Computed values

free-standing rutile (P42/mnm) TiO₂(100) slab with 6 cation layers, 2×2 cell, with 3 × (O replaced by 2 F) on each face per 54 Å² cell | r2SCAN on r2SCAN+rVV10 geometries (remark: not checked against measurements; these methods wrongly put other TiO2 phases below rutile) | energy relative to the bulk rutile (P42/mnm) phase and free HF and H2O at 0 K: -128.1 meV per cation